DFT-r2SCAN run on Co2PdNi6 (C2/m) finished: unit-cell parameter a = 7.932 Å, b = 3.519 Å, unit cell dimension c = 7.538 Å
DFT-r2SCAN run on Ta2AlC MAX phase (P63/mmc), Cd(Al), 1 of 8 replaced finished: unit-cell parameter a = 3.081 Å, unit cell dimension c = 14.04 Å, average bond length at the dopant site (12 nearest neighbors) = 2.994 Å, lattice volume change on a per-atom basis = 1.007 %
DFT-r2SCAN run on Mg3Hg2ZnTe6 (P3m1), Ca(Mg) (site 3 of 3), 1 of 9 replaced finished: unit-cell parameter a = 4.580 Å, unit cell dimension c = 22.46 Å, average bond length at the dopant site (4 nearest neighbors) = 3.019 Å, lattice volume change on a per-atom basis = 1.602 %
DFT-r2SCAN run on Mn2TiSe4 (P1), I(Se) (next to 3 Mn and 1 Ti), 1 of 20 replaced finished: unit-cell parameter a = 3.718 Å, b = 6.626 Å, unit cell dimension c = 7.186 Å, average bond length at the dopant site (4 nearest neighbors) = 2.872 Å, lattice volume change on a per-atom basis = 2.177 %